hybrid DFT (HSE06) predicts that the F_O-Ti_Hf associate in ferroelectric orthorhombic hafnium dioxide (charge -1, spin 1, on the O site with 3 Hf at a mean 2.10 Å, about C1 symmetry, nucleus: Hf with 7 O at 2.06 to 2.29 Å, 3.48 Å from the atom with the most spin) (remark: hardly checked against measurements for such a metal; the electron may be partly the host's own; the isotropic part lacks core polarization) has an isotropic component of the ¹⁷⁷Hf hyperfine tensor of 2.73 MHz and a ¹⁷⁷Hf anisotropic hyperfine parameter b (A∥ = a + 2b) of 0.12 MHz.
DD-PBE0 on HSE06 geometries predicts that the Y_Hf-v_O associate in ordered Hf0.5Zr0.5O2 (space group No. 7) (polar orthorhombic phase, Hf and Zr in alternate (001) planes, charge 0, spin 1/2, on the O site with 2 Hf and 1 Zr at a mean 2.11 Å, about C1 symmetry, nucleus: Hf with 6 O at 2.02 to 2.22 Å, 3.6 Å from the atom with the most spin) (remark: the isotropic part lacks core polarization) has an isotropic component of the ¹⁷⁷Hf hyperfine tensor of 54.2 MHz and a ¹⁷⁷Hf anisotropic hyperfine parameter b (A∥ = a + 2b) of 8.00 MHz.